According to r2SCAN with semicore states, a Zn atom (bonded to 4 O at 1.90 to 2.02 Å) in amorphous InGaZnO4 (defect-free, quenched sample 6) (remark: such values missed their lab check; a learned potential made the glass) has a ⁶⁷Zn quadrupolar coupling constant C_Q of 27.0 MHz.